DFT results

crystal & space group & system & lab value & method & remark & computed band gap E$_g$ [eV] \\
\hline
magnesite (magnesium carbonate) & - & at a pressure of 10 GPa & - & DFT-HSE06 & - & 7.18 \\
tetragonal Sn$_2$AlMgBa & I$\bar{4}$m2, No. 119 & +2.25% [001]/[100] shear strain & - & HISS & - & 0.00 \\
Li2TeBr6 & R-3 & - & - & r²SCANh & - & 3.35 \\
monoclinic GaInS$_2$Se & Cm, No. 8 & +2.25% (001) biaxial strain & - & DFT-HSE06 & - & 1.36 \\
ZnN6 & P21/c & - & - & optB88-vdW & - & 3.48 \\
rhombohedral cadmium(II) selenide (CdSe) & R3m, No. 160 & lattice parameters set to CdS values & unstrained CdSe (P63mc): band gap 1.8 eV (295 K) & MS-B86bl & - & 1.11 \\
rhombohedral Cs$_3$PS$_3$ & R3m, No. 160 & uniaxially strained by +1.5% along [1$\bar{1}$00] & - & DFT-HSE06 & - & 3.31 \\
trigonal MoNaCsCl$_6$ & P312, No. 149 & - & - & DFT-HSE06 & - & 1.53 \\
TiZr2S3Se3 & P3m1 & - & - & DFT (LDA) & doubtful: the gap is so narrow that the bands may be crossed or inverted & 0.14 \\
rhombohedral In$_5$N$_2$PAs$_2$ & R3m, No. 160 & +1.6% (0001) biaxial strain & - & r²SCAN+SOC & - & 0.00 \\
monoclinic Al$_4$N$_3$P & Cm, No. 8 & - & - & DFT (LDA) & - & 0.34 \\
Mg2SnSiN4 & I-42m & at 2 GPa & - & DFT-r2SCAN & - & 1.89 \\